Compound & Method & Interface energy [J/m²] \\
\hline
Si(001) covered by Ni$_3$Si, with H segregation & DFT-r2SCAN & 0.84 \\
ScNiSi on Ga2AsSb(001) & DFT-r2SCAN & 0.42 \\
GaN(0001) covered by TiRe & DFT-r2SCAN & 1.14 \\
β-Ga$_2$O$_3$(100) covered by HfSi$_2$ & DFT-r2SCAN & -0.46 \\
Au on GaSb(110) & DFT-r2SCAN & 0.44 \\
Si(001) covered by Hf$_2$Si, with As segregation & DFT-r2SCAN & 1.04 \\
O-terminated diamond(111) covered by ScIr$_2$ & DFT-r2SCAN & -3.78 \\
AlP(001) covered by Ti & DFT-r2SCAN & -0.72 \\
Pt on GaN(0001) & DFT-r2SCAN & -0.52 \\
α-Ga$_2$O$_3$(0001) covered by HfN & DFT-r2SCAN & -2.19 \\
VIr on α-Ga2O3(11-20) & DFT-r2SCAN & -0.75 \\
Hf3Rh5 on Si(001) & DFT-r2SCAN & 0.31 \\
Si(110) covered by TiSi, with In segregation & DFT-r2SCAN & 1.34 \\
diamond(110) covered by Sb & DFT-r2SCAN & 3.54 \\
Si(001) covered by PdSb$_2$ & DFT-r2SCAN & 0.66 \\
Zr2Si on InGaP2(001) & DFT-r2SCAN & -0.17 \\
NiGe on InAlAs2(001) & DFT-r2SCAN & 1.14 \\
AlGaN$_2$(10$\bar{1}$0) covered by La$_3$Sn$_7$ & DFT-r2SCAN & 0.97 \\
4H-SiC(000$\bar{1}$) covered by Ag$_3$Sb & DFT-r2SCAN & 1.88 \\
6H-SiC(0001) covered by CuZn & DFT-r2SCAN & 2.27 \\
GaP(001) covered by Be & DFT-r2SCAN & 1.60 \\
ZrRu on CdTe(001) & DFT-r2SCAN & 0.66 \\
ZnO(10$\bar{1}$0) covered by TiN & DFT-r2SCAN & -0.11 \\
AlAs(001) covered by PtSn & DFT-r2SCAN & 0.69 \\
Si(111) covered by YZn & DFT-r2SCAN & -0.89 \\
YIr on BeTe(001) & DFT-r2SCAN & -0.21 \\
c-BN(110) covered by Ir & DFT-r2SCAN & 4.38 \\
Pd5B2 on AlN(0001) & DFT-r2SCAN & 1.81 \\
Nb3Rh on diamond(111) & DFT-r2SCAN & 3.50 \\
H-terminated diamond(110) covered by YCu$_2$ & DFT-r2SCAN & 0.34 \\
ZrSi on BeTe(110) & DFT-r2SCAN & 0.22 \\
AlGaSb$_2$(110) covered by V$_2$C & DFT-r2SCAN & 1.43 \\